Calculated properties

Compound; Symmetry; Method; Density [g/cm³]; Energy above competing phases [meV/atom]
Br2 Na1 O2 U1; Amm2, No. 38; r²SCAN+U; 4.89; 43